Calculated properties

r²SCAN+rVV10 run on As1 O16 Sb7 Zn4 (Pm) finished: V/N = 15.0 A^3/atom
r²SCAN run on Al1 As3 Cd1 Si1 (Cc), (310) surface plane finished: γ_surf = 0.67 J m⁻²